W on S's site in free-standing monolayer 2H-MoS2 | r²SCAN+rVV10 (remark: not checked against measurements) | formation energy when neutral (from bcc W and α-S): 6.62 eV
ionizing collision of an electron with a free LaOF molecule producing LaO + F⁺ + 2e | PBE0-D3(BJ)//ωB97X-D3(BJ) (remark: not checked against measurements) | thermochemical threshold energy at 0 K: 23.44 eV
PtAl₂ (platinum dialuminide) (Fm-3m, #225), Pt excess of 0.2 at.% | RPBE + dilute-defect thermodynamics (remark: the same calculation in r2SCAN missed its lab check on diffusion in compounds) | effective activation energy at 300 °C of diffusion by the Al vacancy, formation plus migration: 2.41 eV | effective activation energy at 300 °C of diffusion by the divacancy, formation plus migration: 4.48 eV | effective activation energy at 300 °C of diffusion by the Al interstitial, formation plus migration: 2.03 eV | effective activation energy at 300 °C of diffusion by the Pt interstitial, formation plus migration: 2.35 eV
amorphous oxide with a metal composition of In:Ga:Zn = 3:1:1, Ga atom (bonded to 5 O; 3.81 Å from the defect) at an O vacancy holding one H (charge -1; as H on metal; the missing O was bonded to 2 In and 2 Zn; nearest metals Ga at 1.6 Å, In at 1.6 Å, Zn at 2.1 Å, Ga at 3.2 Å and Zn at 3.4 Å) | LAK on r²SCAN geometries (remark: such values missed their lab check; a learned potential made the glass; it may ionize in a larger cell; metals trap two of the electrons, and in HSE06 such forms are almost never as stable as charge +1) | quadrupole coupling C_Q of ⁷¹Ga: 13.4 MHz
rutile germanium dioxide, As at the Ge position, charge +1, atom: O with 1 As at 1.83 Å and 2 Ge at 1.91 to 1.97 Å, 1.8 Å from the defect | r²SCAN ΔSCF (remark: such values missed their lab check) | core-level O 1s binding-energy shift (relative to the perfect crystal): 0.73 eV | initial-state part of the O 1s shift (relative to the perfect crystal): 0.85 eV | final-state (screening) part of the O 1s shift (relative to the perfect crystal): -0.12 eV
SiMe3(OH) adsorbed on Si(100)-(2×1), with one H on each dimer atom, molecular adsorbate, areal density 0.85 nm⁻² | r²SCAN+rVV10 | deformation energy of the surface: 0.01 eV | deformation energy of the adsorbate: 0.03 eV | interaction energy of the deformed adsorbate and surface: -0.41 eV | nonlocal dispersion term of the adsorption energy: -0.27 eV
bare (0001) face of ruthenium, reaction AlMe2(OiPr) → AlMe(OiPr)* + Me* (AlMe2(OiPr) = isopropoxodimethylaluminium) at a full inhibitor layer of butanethiol (bound by BuSH → C4H9S* + ½ H2; 5.7 per nm²), less one molecule per cell,, in-plane cell area 1.57 nm² | rev-vdW-DF2//r²SCAN+rVV10 (remark: not checked against measurements) | reaction energy (from the separated reactants to the adsorbed products): -1.07 eV
gaseous MoF2Cl2⁻, quartet, anion of: dichlorodifluoromolybdenum | ωB97X-D3(BJ) | Hirshfeld charge on the Mo atom: 0.53 e | Hirshfeld charge on each F atom: -0.33 e | Hirshfeld charge on each Cl atom: -0.43 e | Hirshfeld spin population on the Mo atom: 2.55 | Hirshfeld spin population on each F atom: 0.09 | Hirshfeld spin population on each Cl atom: 0.13
InGaZnO₄ (amorphous, low density, 5.24 g/cm³), In atom (bonded to 4 O and 1 H; to 6 O without the defect; 1.87 Å from the defect) at interstitial H (charge -1; as H on metal; nearest metals In at 1.8 Å, In at 1.9 Å, Zn at 2.8 Å, Zn at 3.0 Å and Zn at 3.3 Å) | r2SCAN (remark: not checked against measurements; a learned potential made the glass; usually not the lowest form at this charge; includes a lasting rearrangement of the glass; without the cell's charged background, about 0.2 eV higher per unit of positive charge; with the core hole its sign may differ) | initial-state In 1s binding-energy shift (relative to its element's mean in the defect-free film): -0.06 eV | initial-state In 1s binding-energy shift (relative to the same atom without the defect): 0.28 eV
gaseous NbCl4(NCO), name: tetrachloro(isocyanato)niobium | binary-encounter-Bethe (BEB) theory on Hartree-Fock orbitals with an ωB97M-V threshold (remark: not checked against measurements; Hartree-Fock's electronic state may differ from DFT's) | peak total electron-impact ionization cross section: 19.0 Å² | electron energy at the peak of the ionization cross section: 78 eV
Pca2₁ Hf₀.₅Zr₀.₅O₂ with an uncompensated oxygen-vacancy concentration of 1.56% of the O sublattice, cell and ions relaxed to zero stress, single Hf₁₆Zr₁₆O₆₃ SQS cell | PBEsol (remark: not checked against measurements) | mean static permittivity (at fixed strain): 24.2 | mean optical permittivity: 5.55 | static permittivity along the long axis a (at fixed strain): 21.4 | static permittivity along b (at fixed strain): 26.6 | static permittivity along the polar axis c (at fixed strain): 24.6
[Au(S₂O₃)(H₂O)]⁻ anion in water, linear, singlet, ligand bound by 1 S; ligand, in any protonation state: thiosulfate | B3LYP-D4/C-PCM with no outer waters | O-H bond length of the most positive H: 0.973 Å | zero-point energy: 103.4 kJ/mol | coordination number of Au: 2